DD-RSH-CAM gives the point defect W_i in MgAl2O4 spinel a distance from the W atom to its nearest neighbour, O (charge -3) of 2.09 Å.

r2SCAN on HSE06 geometries predicts that the point defect Rh_Ga in α-GaN (charge +1, spin 1/2, about C1 symmetry, nucleus: Ga with 4 N at 1.93 to 1.94 Å, 3.27 Å from the atom with the most spin) (remark: the isotropic part lacks core polarization; in a test radical the isotropic part was over 25% off the all-electron value) has an isotropic ⁶⁹Ga hyperfine coupling a of 22.4 MHz and an axial ⁶⁹Ga hyperfine coupling b (A∥ = a + 2b) of 4.17 MHz.

DFT (r2SCAN) gives the P_C–V_C center in 4H-SiC in P6_3mc (on the hexagonal site of C and the quasi-cubic site of C, net spin 1 μB at charge +2 and 0 μB at charge +1, in a metastable form at charge +2) (remark: such energies were too low in their lab check) a vertical emission energy if radiative (electron capture at charge +2) of 1.38 eV, a vertical photoionization energy (electron release from charge +1) of 2.49 eV, a vertical emission energy if radiative (hole capture at charge +1) of 0.12 eV and a vertical photoionization energy (hole release from charge +2) of 1.23 eV.

DFT (LDA) gives the nonpolar orthorhombic Pbcn polymorph of HfO2 at cation fractions of 6.25% Al and 6.25% Nb (clamped to the polar phase's (001) plane at 0% biaxial strain, in its own lowest orientation, one quasi-random Hf28Al2Nb2O64 cell) (remark: not checked against measurements) an energy relative to the polar Pca21 film of 105.8 meV per formula unit.

DFT (PBEsol) predicts that lanthanum-doped Hf0.5Zr0.5O2 in the polar Pca2_1 phase, La on 12.5% of cation sites with compensating V_O on 3.12% of O sites (clamped to the polar phase's (001) plane at 0% biaxial strain, in its own lowest orientation, one quasi-random Hf14Zr14La4O62 cell) (remark: not checked against measurements) has an energy relative to the polar Pca21 film of 0.0 meV per formula unit.

TASK predicts that a (V_N + 2H) defect near the interface of Al2O3 with the GaN(0001) substrate (6.2 Å into the GaN from interface 2, the N face, (000-1), of GaN against Al2O3) (remark: one site in one model; shallow levels aren't counted; the passivant doesn't stay bonded at the defect) has a stable charge with the Fermi level at the VBM of GaN of 3 e and a stable charge with the Fermi level at the CBM of GaN of -1 e.

HSE06//r2SCAN+rVV10 gives a Ni adatom on bare MgO(100) (remark: the same calculation in r2SCAN+rVV10 missed its lab check on barriers; assumes that the spin changes freely along the path) a hopping diffusion barrier in the easiest direction of 0.267 eV.

hybrid DFT (HSE06) gives the Si_Hf–Li_i center in monoclinic HfO2 in P2_1/c (charge 0, spin 1/2, about C1 symmetry, nucleus: O with 1 Li at 1.90 Å and 3 Hf at 2.12 to 2.21 Å, 2.73 Å from the atom with the most spin) (remark: this charge is never the stable one) a net p spin on the atom (in its PAW sphere) of 0.019 electrons.

DFT (r2SCAN) predicts that Al on Si's site next to F on O's site in Si2N2O in Cmc21 (charge 0, C1 symmetry, atom: the defect's F, with 1 Si and 1 Al as neighbours) has a bond angle Si-F-Al of 149 degrees.

rev-vdW-DF2 predicts that the band of the N-H stretch of hydrogen-bonded NH2 bonded to Hf and Si (one mode per cell) at the reacting site before the step N-H* + N-HfCl3* → (N)2HfCl2* + HCl (earlier: HfCl4 binds at N-H and loses Cl as HCl) on β-phase Si3N4 (0001) surface with areal densities of 6.0 NH2/nm² and 6.0 NH/nm² (1.5 nm² cell) (remark: not checked against measurements) has an infrared intensity (per cell, field normal to the surface) of 29 km/mol.

HISS predicts that the point defect Sn_As in zinc blende GaAs (net spin 1 μB at charge 0 and 0 μB at charge -1) (remark: from an extrapolated curve; such values missed their lab check) has a relaxation energy (charge 0, from the geometry of charge -1) of 0.15 eV and a Huang Rhys factor (charge 0, from the geometry of charge -1) of 8.6.

r2SCAN on r2SCAN+rVV10 geometries predicts that one H2 molecule in GeSe in non-crystalline form (remark: not checked against measurements; a learned potential made the glass; in some cells the top is approximate, as no saddle converged, or a lower path may be missing) has a barrier to permeation (highest point of the easiest path through the glass, relative to the free gas, median over 5 cells) of 0.83 eV and a barrier to diffusion (highest point of the easiest path through the glass, relative to the lowest site, median over 5 cells) of 0.74 eV.

DFT (r2SCAN) predicts that an O atom (bonded to 2 Ga and 1 Zn; 3.53 Å from the defect) at interstitial H (charge -1; as a hydroxyl; nearest metals Zn at 2.3 Å, Ga at 2.4 Å, Zn at 2.9 Å, Ga at 2.9 Å and Ga at 3.1 Å) in amorphous Ga-Zn mixed oxide with a molar Ga-to-Zn ratio of 2:1 (remark: not checked against measurements; a learned potential made the glass; metals trap two of the electrons; includes a lasting rearrangement of the glass; without the cell's charged background, about 0.2 eV higher per unit of positive charge; with the core hole its sign may differ) has an initial-state O 1s binding-energy shift (relative to its element's mean in the defect-free film) of 0.54 eV and an initial-state O 1s binding-energy shift (relative to the same atom without the defect) of -0.26 eV.

r2SCAN ΔSCF on r2SCAN+rVV10 geometries predicts that a C atom (in C4MoO4; bonded to O and Mo, and to 3 Ti of the surface; one of 3 alike) of reacted Mo(CO)6 (split into C4MoO4 (on Ti), C (on Ti), O (on Ti) and CO (on Ti)) on pristine titanium (0001) substrate (coverage 0.84 per nm²) (remark: its lab check passed, but had no case like this; other products may be lower) has a core-level C 1s binding energy (from the Fermi level, calibrated to one measured line) of 283.93 eV.

DFT (r2SCAN) gives a substitutional chlorine impurity (Cl_O) in an amorphous oxide of In and Zn in the atomic ratio 2:1 (charge +1, as a chloride ion, with Cl bonded to Zn at 2.34 Å, Zn at 2.53 Å, In at 2.58 Å, In at 2.63 Å) (remark: a learned potential made the glass) a highest harmonic wavenumber of the defect's atoms, with the host held of 298 cm-1 and a Bader charge of that Cl of -0.66 e.

HSE06-D3(BJ) on r2SCAN+rVV10 geometries predicts that a single Si atom on a pristine freestanding 1H-WSe2 monolayer (where it lands) has a net spin moment of 2 μB and a computed gap between the filled and empty levels at Γ (in a periodic sheet of 81 atoms) of 1.41 eV.